Compound & Symmetry & Method & Volume [Å3/atom] \\
\hline
Sr2Pd3Hg & R-3m & r2SCAN & 21.6 \\
S1 Se4 U2 & P4$_{2}$/nmc, #137 & r2SCAN & 22.8 \\